Calculated properties

The point defect P_{Zr} in HfZrO4 (HZO) in Cmmm was studied in DD-RSH-CAM, where its shortest P–O bond length, q = +1 equals 1.54 Å, its displacement of P from the lattice site in charge state +1 equals 0.71 Å, its shortest P–O bond length, q = -1 equals 1.65 Å and its displacement of P from the lattice site in charge state -1 equals 0.59 Å.

Within r²SCAN, the point defect P_{O} in m-zirconia (4e Wyckoff site with mixed coordination by zirconium (3) and oxygen (1), ⟨d⟩ = 2.21 Å over all neighbours) is found to have a shortest P–O bond length, q = +5 of 1.58 Å, a displacement of P from the lattice site in charge state +5 of 1.36 Å, a shortest P–O bond length, q = +3 of 1.65 Å, a displacement of P from the lattice site in charge state +3 of 1.34 Å, a shortest P–O bond length, q = +1 of 1.76 Å and a displacement of P from the lattice site in charge state +1 of 1.35 Å.

Within r²SCAN, interstitial P in wurtzite BeO in P63mc (remark: the guest may have taken a host atom's site; this charge state isn't settled) is found to have a shortest P–O bond length, q = +3 of 1.62 Å and a shortest P–Be bond length, q = -3 of 1.90 Å.

Within HSE, the point defect P_{O} in YAG (YAG) is found to have a shortest P–O bond length, q = +5 of 1.59 Å, a displacement of P from the lattice site in charge state +5 of 1.67 Å, a shortest P–O bond length, q = +3 of 1.60 Å, a displacement of P from the lattice site in charge state +3 of 0.93 Å, a shortest P–O bond length, q = +1 of 1.77 Å and a displacement of P from the lattice site in charge state +1 of 0.69 Å.

The point defect P_{Hf} in o-hafnium oxide in Pca21 was studied in r²SCAN, where its shortest P–O bond length, q = +1 equals 1.55 Å, its displacement of P from the lattice site in charge state +1 equals 0.75 Å, its shortest P–O bond length, q = -1 equals 1.65 Å and its displacement of P from the lattice site in charge state -1 equals 0.58 Å.

Within r²SCAN, the point defect P_{Sr} in cubic strontium titanate in Pm-3m is found to have a shortest P–O bond length, q = +3 of 1.50 Å, a displacement of P from the lattice site in charge state +3 of 1.08 Å, a shortest P–O bond length, q = +1 of 1.66 Å and a displacement of P from the lattice site in charge state +1 of 1.00 Å.

The point defect P_{F} in rhombohedral yttrium oxyfluoride was studied in DD-RSH-CAM, where its shortest P–O bond length, q = +6 equals 1.51 Å, its displacement of P from the lattice site in charge state +6 equals 1.78 Å, its shortest P–O bond length, q = +4 equals 1.57 Å, its displacement of P from the lattice site in charge state +4 equals 0.47 Å, its shortest P–O bond length, q = +2 equals 1.65 Å and its displacement of P from the lattice site in charge state +2 equals 0.43 Å.

Within HSE, the point defect P_{i} in alpha-alumina is found to have a shortest P–O bond length, q = +5 of 1.62 Å, a shortest P–O bond length, q = +4 of 1.59 Å, a shortest P–O bond length, q = +3 of 1.59 Å, a shortest P–O bond length, q = +1 of 1.77 Å, a shortest P–O bond length, q = -1 of 1.63 Å and a shortest P–Al bond length, q = -3 of 2.14 Å.

Within HSE, the point defect P_{Zn} in ordered inverse spinel zinc orthostannate in P4122 (Wyckoff position 4c, coordinated by 4 O at an average distance of 1.99 Å) (remark: this charge state isn't settled) is found to have a shortest P–O bond length, q = +3 of 1.55 Å and a displacement of P from the lattice site in charge state +3 of 0.02 Å.

The point defect P_{i} in rutile tin dioxide was studied in DD-RSH-CAM, where its shortest P–O bond length, q = +5 equals 1.51 Å and its shortest P–O bond length, q = +3 equals 1.57 Å.